Simulation summary

We ran PBEsol on Mg₂Pd₃Sn₂ (space group R3m, No. 160) and found that its electrical resistivity at 300 K is 12 μΩ·cm.
When V2TaC2 (space group C2/c) is calculated with PBEsol, the electrical resistivity at 300 K is 23 μΩ·cm.
We ran r²SCAN on V4ZnAlN2 (space group P-6m2) and found that its electrical resistivity at 300 K is 34 μΩ·cm.
We ran PBEsol on NiRh₂ (space group I4/mmm, No. 139) and found that its electrical resistivity at 300 K is 8 μΩ·cm.
When LaMgPd₂Zn (space group I-4m2, No. 119) (fixed SrMgPd₂Zn cell) is calculated with r²SCAN, the electrical resistivity at 300 K is 19 μΩ·cm.
When Ir₅Rh (space group P4/mmm, No. 123) is calculated with r²SCAN, the electrical resistivity at 300 K is 6 μΩ·cm.
When Hf₂TiNbN₄ (space group P3m1, No. 156) is calculated with r²SCAN, the electrical resistivity at 300 K is 59 μΩ·cm.
When PdPtGeSi (space group Pmc21) is calculated with r²SCAN, the electrical resistivity at 300 K is 20 μΩ·cm.
We ran PBEsol on Pt₂CuAl (space group I4/mmm, No. 139) and found that its electrical resistivity at 300 K is 4 μΩ·cm.
We ran PBEsol on PtAgCu₂ (space group P2/m, No. 10) and found that its electrical resistivity at 300 K is 4 μΩ·cm.
When TiRu4 (space group I4/m) is calculated with PBEsol, the electrical resistivity at 300 K is 37 μΩ·cm.
When Mg₂Y₃Zn (space group P-3m1, No. 164) is calculated with PBEsol, the electrical resistivity at 300 K is 75 μΩ·cm.